Al₃PtLa₂ (R-3m) (at 0.5 GPa) was studied in DFT-r2SCAN, where its relative change in volume ΔV/V0 equals -0.555 %. wurtzite-stannite Cu₂MgSiSe₄ was studied in DFT-r2SCAN (remark: without LO-TO splitting), where its highest phonon wavenumber at q = 0 (without LO–TO splitting) equals 415 cm⁻¹. Within DFT-HSE06, BaO (P6₃/mmc) (remark: doubtful: it includes the strain energy of another functional's geometry) is found to have a ΔE relative to P63mc of -61.49 meV/atom. ZnMgSeTe (R3m) (+0.8% biaxial strain in the (0001) plane) was studied in DFT-HSE06, where its calculated energy band gap equals 2.5 eV. rock-salt CsF (Fm-3m) (-0.8% uniaxial strain along [001]) was studied in HSE06@PBE, where its calculated energy band gap equals 7.4 eV. Experimentally, unstrained CsF (rocksalt, Fm-3m) has a band gap of 9.9 eV. CdInGaSe2Te2 (C2) (-1.2% uniaxial strain along [001]) was studied in DFT-r2SCAN, where its calculated minimum vertical band gap equals 1.404 eV. InSc₂YN₄ (P4/mmm) was studied in DFT-r2SCAN (remark: doubtful: two programs disagree under PBEsol), where its lowest zone-centre optic mode frequency (negative when imaginary) equals 84.80 cm⁻¹. Within rVV10, ZrP₂O₆F₂ (P-3m1) (+2% biaxial strain in the (0001) plane) is found to have a total energy per atom referenced to zero strain of 6.060 meV/atom and a direction-averaged in-plane stress σip (positive for tension) of 3.565 GPa.